[r2SCAN] Co2MgNb(110) surface (Fm-3m), 8.4 Å film: surface energy γ = 2.12 J m-2
[PBEsol] Al3Pt(100) surface (Pnma), 6.8 Å film: surface energy γ = 1.46 J m-2
[vdW-DF2] TiCo2Si (Fm-3m), (110) surface, 4.0 Å film (remark: doubtful: it includes the strain energy of another functional's geometry): surface energy γ = 1.41 J m-2
[r²SCAN+rVV10+SOC] Li8Pb3(110) surface (C2/m), 12.1 Å film: surface energy γ = 0.84 J m-2